Simulation summary

## initially clean Nb(110) after adsorption of 1.1 S atoms per nm², reaction S(g) → S(surface), lateral cell area of 0.92 nm²
r2SCAN+rVV10 results
remark: this method missed its lab check
mean reaction energy between zero coverage and this coverage: -6.85 eV